First-principles data

We ran r2SCAN molecular dynamics on the recoil ejection of MgF2 from the surface of (100) surface of MgO, initially bare, where 0.7 O per nm² are each replaced by 2 F (kick along the outward normal to the group MgF2 as a whole with ligands that it shared with its neighbours, which has 4 Mg-O and 5 F-Mg bonds to the surface and whose Mg lies 1.41 Å below the highest atom, 1.41 nm² cell at 0 K, one trajectory after a recoil of 11.7 eV) and found that its magnetisation integrated within the MgF2 group's atomic spheres at t = 8.86 fs is 0.00 μB, its magnetisation integrated within the MgF2 group's atomic spheres at t = 18.44 fs is 0.00 μB, its magnetisation integrated within the MgF2 group's atomic spheres at t = 28.82 fs is 0.00 μB, its magnetisation integrated within the MgF2 group's atomic spheres at t = 41.1 fs is 0.00 μB, its magnetisation integrated within the MgF2 group's atomic spheres at t = 57.71 fs is 0.00 μB and its magnetisation integrated within the MgF2 group's atomic spheres at t = 78.86 fs is 0.00 μB.